Computed values

Ti₃Os₂Bi₂ (I4/mmm, #139)
functional: r2SCAN
ΔEf: -0.44 eV/atom

Ba5In3HfTa3O18 (C2/m)
functional: r2SCAN
ΔEf: -3.00 eV/atom

LuTi₂N₂ (Immm, #71)
functional: PBEsol
ΔEf: -1.62 eV/atom

TbCrSi (P6̄2m, #189)
functional: r2SCAN
ΔEf: -0.56 eV/atom